Simulation summary

Ba4AsSe3 in Pm-3m | GGA-PBEsol | Poisson's ratio (Hill average) 0.289 | longitudinal speed of sound in a polycrystal 3.563 km/s | transverse speed of sound in a polycrystal 1.940 km/s | elastic Debye temperature 196.6 K
AlHgCoRh in F-43m | r²SCAN (remark: doubtful) | Poisson's ratio (Hill average) 0.411 | longitudinal speed of sound in a polycrystal 4.164 km/s | transverse speed of sound in a polycrystal 1.617 km/s | elastic Debye temperature 222.0 K
cubic RuSe2 | r2SCAN+D3(BJ) | Poisson's ratio (Hill average) 0.222 | longitudinal speed of sound in a polycrystal 6.031 km/s | transverse speed of sound in a polycrystal 3.606 km/s | elastic Debye temperature 457.6 K
CdZrMg in P4/nmm | r²SCAN (remark: doubtful) | Poisson's ratio (Hill average) 0.265 | transverse speed of sound in a polycrystal 2.519 km/s | elastic Debye temperature 299.1 K
Rh7Au in Fm-3m | HSE12s | Poisson's ratio (Hill average) 0.308 | longitudinal speed of sound in a polycrystal 5.572 km/s | transverse speed of sound in a polycrystal 2.937 km/s | elastic Debye temperature 406.8 K
Cs2KIrO6 in Fm-3m | r²SCAN | Poisson's ratio (Hill average) 0.280 | longitudinal speed of sound in a polycrystal 3.577 km/s | transverse speed of sound in a polycrystal 1.977 km/s | elastic Debye temperature 249.1 K
VCo2Si2 in I4/mmm | HSE | Poisson's ratio (Hill average) 0.313 | longitudinal speed of sound in a polycrystal 7.304 km/s | transverse speed of sound in a polycrystal 3.812 km/s | elastic Debye temperature 556.0 K
AuPAs in P2_13 | r²SCAN | Poisson's ratio (Hill average) 0.348 | longitudinal speed of sound in a polycrystal 4.263 km/s | transverse speed of sound in a polycrystal 2.058 km/s | elastic Debye temperature 257.9 K